DFT results

Formula, Symmetry, System, Theory, Result
Nb2C, P-3m1, "+1% biaxial strain in the (0001) plane, other dimensions held", PBE, lowest optical phonon at the zone centre (negative if imaginary) 142.8 cm⁻¹
BiScSTe2, -, "nanosheet, isotropic in-plane strain of +2%", PBEsol, electron effective mass 0.14 m_e